Computed values

formula & space group & functional & remark & result \\
\hline
MgCd3S2Se2 & R3m & SevenNet-l3i5 (machine-learned potential) & - & wavenumber of the lowest-lying optical phonon at the Brillouin zone centre (negative if imaginary) 30.57 cm^-1 \\
Nb2Co3Cu & R-3m & revTPSS & doubtful: it includes the strain energy of another functional's geometry & ΔHf 0.0 eV per atom \\
CrRu3 & Pmm2 & hybrid DFT (HSE06) & - & DOS within ~0.2 eV of EF 0.682 states/eV per atom; mean Fermi speed 5.610 10⁵ m/s \\
Rb2TlAlCl6 & P4/mmm & rev-vdW-DF2 & - & ΔHf -1.6 eV per atom \\